First-principles data

| Crystal | Symmetry | System | Theory | Computed smallest valence-to-conduction band gap at the same k-point [eV] |
|---|---|---|---|---|
| M'-LuTaO4 | - | +3% (001) biaxial strain, out-of-plane dimension fixed | DFT-PBE | 4.341 |
| Mo4S4Se3Te | P3m1 | - | DFT-PBE | 0.521 |
| PbB2SnO6 | R-3, rhombohedral | - | HSE06@PBE | 5.396 |
| ordered Sc0.5In0.5N | R-3m, rhombohedral | uniaxial strain ∥ [0001]: +0.75% | DFT-PBE | 2.236 |
| CdZnSeTe | P3m1, trigonal | uniaxially strained by +1.6% along [11-20], zero transverse strain | HSE06@PBE | 1.486 |
| NaZn2BO3F2 | R-3c | at 5 GPa | DFT (r2SCAN) | 4.100 |
| ordered Ga0.5Al0.5As | Cm, monoclinic | uniaxial strain ∥ [100]: +1.6% | HSE06@PBE | 1.758 |
| Rb3Au3Sb2 | R-3m | -0.75% uniaxial strain along [0001] | HSE06@PBE | 1.647 |